Computed values

[DFT (PBEsol)] ZnPd3Cu4 in Im-3m, No. 229 (remark: doubtful: the cell and its end members may not have kept one structure): formation energy referenced to the Pm-3m phases of PdCu and ZnCu = -46.52 meV/atom